First-principles data

| Compound | System | Theory | Remark | Log10 of the net rate per site in s⁻¹, ignoring competing reactions (150 °C) | Log10 of the net rate per site in s⁻¹, ignoring competing reactions (250 °C) | Log10 of the net rate per site in s⁻¹, ignoring competing reactions (350 °C) | Log10 of the net rate per site in s⁻¹, ignoring competing reactions (450 °C) |
|---|---|---|---|---|---|---|---|
| amorphous HfO2 with 6.7 OH per nm² | reaction C2H5S2* → C2H4S + S* + H* at a full inhibitor layer of 1,2-ethanedithiol (bound by ethanedithiol + OH* → C2H5S2* + H2O; 3.3 per nm²), 1.19 nm² cell | transition-state theory on ωB97M-V//r²SCAN+rVV10 | r2SCAN+rVV10 missed its lab check on layers' densities and losses; one patch of a glass that a learned potential made; the loss may only thin the layer; with estimated vibrations | -16.7 | -10.9 | -7.0 | -4.1 |